formula  symmetry  system  functional  result
Bi2Sb2Te5Se  Cm  (010) surface, 6.4 Å film  DFT (PBE)  surface energy γ 0.33 J/m^2
In3Ga5Se8  Cm  sheet, 2 layers  PBE+D3(BJ)  energy of cleavage 0.32 J/m^2